Co4Pt3Pd2Ni (P4/mmm) was studied in DFT (PBEsol) (remark: without LO-TO splitting), where its highest-frequency Γ mode without LO–TO splitting equals 259 1/cm.
Within DFT (PBEsol), TaNiGa (I4mm) (remark: without LO-TO splitting) is found to have a highest-frequency Γ mode without LO–TO splitting of 230 1/cm.